First-principles data

We ran DFT-r2SCAN on Ti₃Mo intermetallic (#74) and found that its density of electronic states g(E) within roughly 0.2 eV on either side of the Fermi level is 1.228 states/eV per atom.
We ran DFT-PBEsol on a film with its surfaces parallel to the (110) planes of ZrAg₄ intermetallic (thickness ≈ 14 Å, indexed as {210} in the underlying cubic cell, Zn substituted for the outermost Ag) and found that its density of electronic states g(E) within roughly 0.2 eV on either side of the Fermi level is 0.340 states/eV per atom.
We ran DFT-HSE06 on a film with its surfaces parallel to the (100) planes of HfPd₂Au₆ intermetallic (film thickness ~12 Å, plane indexed on the ordered lattice, Ag replacing the outermost Au atoms) and found that its density of electronic states g(E) within roughly 0.2 eV on either side of the Fermi level is 0.339 states/eV per atom.
When a (010)-oriented surface of NbVMo₃ intermetallic (#63) (15.6 Å thick film) is calculated with DFT-PBEsol, the density of electronic states g(E) within roughly 0.2 eV on either side of the Fermi level is 0.796 states/eV per atom.
When a (10-10)-oriented surface of Zr₃CoNi₂Al₃ intermetallic (#189) (17.6 Å thick film) is calculated with DFT (LDA), the density of electronic states g(E) within roughly 0.2 eV on either side of the Fermi level is 0.827 states/eV per atom.
When a (100)-oriented surface of Nb₂Pd intermetallic (#69) (3.6 Å thick film) is calculated with DFT-r2SCAN, the density of electronic states g(E) within roughly 0.2 eV on either side of the Fermi level is 1.167 states/eV per atom.
When a (110)-oriented surface of HfTiCu intermetallic (#129) (8.6 Å thick film) is calculated with DFT (LDA), the density of electronic states g(E) within roughly 0.2 eV on either side of the Fermi level is 1.282 states/eV per atom.
When the (11-20) surface of HfZrCu6 (R-3) (11.1 Å film) is calculated with DFT-PBEsol, the density of electronic states g(E) within roughly 0.2 eV on either side of the Fermi level is 0.483 states/eV per atom.
We ran DFT-PBEsol on a (001)-oriented surface of zirconium rhodium antimonide ZrRh₈Sb₂ (#71) (6.1 Å thick film) and found that its density of electronic states g(E) within roughly 0.2 eV on either side of the Fermi level is 1.331 states/eV per atom.
When a (001)-oriented surface of lanthanum yttrium phosphide LaY₄P₅ (#71) (10.0 Å thick film) is calculated with DFT-r2SCAN, the density of electronic states g(E) within roughly 0.2 eV on either side of the Fermi level is 0.207 states/eV per atom.
When a film with its surfaces parallel to the (10-10) planes of vanadium molybdenum silicide VMoSi (film thickness ~12 Å, plane indexed on the ordered lattice, Zr replacing the outermost V atoms) is calculated with DFT-r2SCAN, the density of electronic states g(E) within roughly 0.2 eV on either side of the Fermi level is 0.606 states/eV per atom.
We ran DFT-r2SCAN on a (001)-oriented surface of MgLa₂ intermetallic (#63) (11.4 Å thick film) (remark: doubtful: the cells may differ in a second way, such as a distortion that only some of them made, so their differences needn't come from the stated change) and found that its density of electronic states g(E) within roughly 0.2 eV on either side of the Fermi level is 1.124 states/eV per atom.
We ran DFT-HSE06 on a (100)-oriented surface of neptunium osmium silicide NpOs₂Si₂ (#139) (6.2 Å thick film) and found that its density of electronic states g(E) within roughly 0.2 eV on either side of the Fermi level is 0.389 states/eV per atom, its spin polarization P close to the Fermi level is 21.08 % and its largest local magnetic moment (spin contribution) is 3.905 μB.
When the (110) full-Heusler ZrNi₂Sn surface (6.6 Å thick film) is calculated with DFT (LDA), the density of electronic states g(E) within roughly 0.2 eV on either side of the Fermi level is 0.879 states/eV per atom.
When a (0001)-oriented surface of Pt₂Ag intermetallic (#164) (14.0 Å thick film) is calculated with r2SCAN+SOC, the density of electronic states g(E) within roughly 0.2 eV on either side of the Fermi level is 0.826 states/eV per atom.
We ran DFT (LDA) on the (100) surface of TiZnBi (I4/mmm) (12.5 Å film) and found that its density of electronic states g(E) within roughly 0.2 eV on either side of the Fermi level is 0.838 states/eV per atom.